[r2SCAN+rVV10 fit to orders, mean field] MnNbO4 in I41md, transition: Curie: mean-field Curie temperature by the fit to orders = 160 K
[r2SCAN+rVV10 fit to orders, mean field] CrSeBr in Pmmn, #59, transition: Curie: mean-field Curie temperature by the fit to orders = 336 K